Task: estimate the PBEsol, with HSE06's band energies result for hexagonal lithium barium phosphide LiBaP (P6_3/mmc, no. 194).
Answer: weighted electron mobility, the mobility times the density-of-states mass to the power 3/2 69 cm²/(V s), electron mobility along c, where the crystal is tetragonal, trigonal or hexagonal 45 cm²/(V s) and valley factor of the electrons 4.6

Q: What does PBEsol, with HSE06's band energies give for MgZn3Se4 (I-42m)?
A: The weighted electron mobility, the mobility times the density-of-states mass to the power 3/2 is 37 cm²/(V s) and the electron mobility along c is 580 cm²/(V s).

Q: What does PBEsol, with HSE06's band energies give for tetragonal ordered Mg0.25Zn0.75Te (I-42m, no. 121)?
A: The weighted electron mobility, the mobility times the density-of-states mass to the power 3/2 is 42 cm²/(V s) and the electron mobility along c, where the crystal is tetragonal, trigonal or hexagonal is 810 cm²/(V s).

Q: What does PBEsol, with HSE06's band energies give for chalcopyrite zinc silicon arsenide?
A: The weighted electron mobility, the mobility times the density-of-states mass to the power 3/2 is 180 cm²/(V s) and the electron mobility along c is 270 cm²/(V s).

Q: What does PBEsol, with HSE06's band energies give for chalcopyrite silver aluminum telluride?
A: The weighted electron mobility, the mobility times the density-of-states mass to the power 3/2 is 68 cm²/(V s), the weighted hole mobility, the mobility times the density-of-states mass to the power 3/2 is 71 cm²/(V s), the hole mobility in the basal plane, where the crystal is tetragonal, trigonal or hexagonal is 150 cm²/(V s), the electron mobility along c, where the crystal is tetragonal, trigonal or hexagonal is 1300 cm²/(V s) and the ambipolar mobility is 316 cm²/(V s).

Task: estimate the PBEsol, with HSE06's band energies result for rhombohedral ordered In1.5Al0.5O3 (R-3, no. 148).
Answer: weighted electron mobility, the mobility times the density-of-states mass to the power 3/2 51 cm²/(V s), weighted hole mobility, the mobility times the density-of-states mass to the power 3/2 120 cm²/(V s), hole mobility in the basal plane, where the crystal is tetragonal, trigonal or hexagonal 3 cm²/(V s), electron mobility along c, where the crystal is tetragonal, trigonal or hexagonal 370 cm²/(V s) and ambipolar mobility 5.8 cm²/(V s)

Q: What does PBEsol, with HSE06's band energies give for CuAu-ordered Ga0.5Al0.5N?
A: The weighted electron mobility, the mobility times the density-of-states mass to the power 3/2 is 150 cm²/(V s) and the electron mobility along c, where the crystal is tetragonal, trigonal or hexagonal is 830 cm²/(V s).

Task: estimate the PBEsol, with HSE06's band energies result for 1T-ZrS2 (P-3m1).
Answer: weighted electron mobility, the mobility times the density-of-states mass to the power 3/2 89 cm²/(V s) and electron mobility along c, where the crystal is tetragonal, trigonal or hexagonal 13 cm²/(V s)